{"formula": "GeSb2Te4", "sg": "R3m", "xc": "rev-vdW-DF2", "E_f [eV per atom]": -0.11, "lab value": "GeSb2Te4 (phase not stated): formation enthalpy = -92 kJ/mol"}
{"formula": "ScIn2AlO6", "sg": "Cm, No. 8", "xc": "PBE", "ρ_calc [g/cm^3]": 5.391, "average nearest-neighbour interatomic distance [Å]": 1.997, "cell length a [Å]": 11.70, "unit cell dimension b [Å]": 3.189, "unit cell dimension c [Å]": 6.821, "β (conventional cell) [deg]": 105.8}